Calculated properties

formula & space group & theory & ε2 at 3 eV excluding the intraband (Drude) term & ε2 at 5 eV excluding the intraband (Drude) term \\
\hline
CaZrTaIr2 & I-4m2 & DFT (r2SCAN) & 11 & 12 \\